{"compound": "Au₂PdSn", "space_group": "Fm-3m", "method": "DFT-r2SCAN", "density ρ [g/cm3]": 14.28, "avg. NN distance rNN [angstrom]": 2.859, "unit-cell edge length a [angstrom]": 6.603, "avg. NN distance at the Pd site (8 neighbors) [angstrom]": 2.859}
{"compound": "NiWMoAl", "space_group": "F-43m", "method": "DFT-PBE", "incompressibility [GPa]": 206}
{"compound": "LaBiAl₂O₆", "space_group": "R32", "method": "DFT-PBE", "effective mass of electrons [m_0]": 0.32}
{"compound": "hcp In", "space_group": "P6₃/mmc", "method": "rev-vdW-DF2", "lowest zone-center optical phonon frequency (negative if imaginary) [1/cm]": 47.52}